DFT results

LiZn2PCl2 (I-4m2) / DFT-HSE06 / mean atomic volume: 21.7 Å³ per atom
Tl3BiSe3 (R3m) / DFT-r2SCAN / mean atomic volume: 32.0 Å³ per atom
Sc18Sn4N17 (P-3m1) / r2SCAN+rVV10 / mean atomic volume: 13.0 Å³ per atom
MgSi4As18 (Pbam) / r2SCAN+rVV10 / mean atomic volume: 25.8 Å³ per atom
La12IrNb3O28 (Pm) / DFT-HSE06 / mean atomic volume: 15.0 Å³ per atom
Sc2SiSe (Cmcm) / DFT-r2SCAN / mean atomic volume: 19.2 Å³ per atom
CaMgW2N4 (P-3m1) / r2SCAN+rVV10 / mean atomic volume: 10.4 Å³ per atom
MnFeCo4AlSi (P4/mmm) / DFT-r2SCAN / mean atomic volume: 11.1 Å³ per atom
TlBa2SbO6 (C2/m) / DFT-r2SCAN / mean atomic volume: 14.9 Å³ per atom
Ga3Al2O6(AsO4) (Pmn21) / r2SCAN+rVV10 / mean atomic volume: 12.2 Å³ per atom
CsPd2AlGe (P4/nmm) / DFT-PBEsol / mean atomic volume: 26.3 Å³ per atom
LiMgNi3Al2 (I4mm) / DFT-r2SCAN / mean atomic volume: 13.0 Å³ per atom
Ba16O15(O2) (R-3m), spin-restricted / DFT-r2SCAN / mean atomic volume: 21.1 Å³ per atom
As2Se2S (Pnma) / r2SCAN+D4 / mean atomic volume: 24.6 Å³ per atom
Ca2Sc2O5 (Cmcm) / r2SCAN+rVV10 / mean atomic volume: 12.3 Å³ per atom
CaBe2Al2N4 (P4/m) / DFT-r2SCAN / mean atomic volume: 9.6 Å³ per atom
MgPt2Sn3 (P-4m2) / DFT-r2SCAN / mean atomic volume: 21.6 Å³ per atom
Na6O2Te (Pbam) / DFT-HSE06 / mean atomic volume: 20.6 Å³ per atom
SrLaSc2O5F (Cmc21) / DFT-r2SCAN / mean atomic volume: 13.5 Å³ per atom
MoSe2 (R3m) / HSE06+D3 / mean atomic volume: 18.8 Å³ per atom
YTaN2 (Pnma) / DFT-r2SCAN / mean atomic volume: 12.5 Å³ per atom
Cs2Ag3Cu3Ge8Si6S24 (R3) / r2SCAN+rVV10 / mean atomic volume: 22.4 Å³ per atom
Ba4Zr15N20 (P-1) / DFT-r2SCAN / mean atomic volume: 14.1 Å³ per atom
IrBiSb (P21/c) / r2SCAN+rVV10 / mean atomic volume: 23.4 Å³ per atom
TaNb2Bi (P4/nmm) / DFT-r2SCAN / mean atomic volume: 21.6 Å³ per atom
RbSc2HfTi2N6 (P-3m1) / DFT-r2SCAN / mean atomic volume: 11.9 Å³ per atom
SiAs4Te7 (P-3m1) / r2SCAN+D4 / mean atomic volume: 27.5 Å³ per atom
Co9Ga8Sb2 (I4/mmm) / DFT-r2SCAN / mean atomic volume: 13.3 Å³ per atom
Na7Ti12O28 (Pm) / DFT-r2SCAN / mean atomic volume: 12.4 Å³ per atom
La5ON4 (I4/m) / r2SCAN+rVV10 / mean atomic volume: 18.1 Å³ per atom
YRhTe (F-43m) / r2SCAN+rVV10 / mean atomic volume: 22.6 Å³ per atom
Fe14Ru4IrGa4Te4 (P4/mmm) / DFT-r2SCAN / mean atomic volume: 15.8 Å³ per atom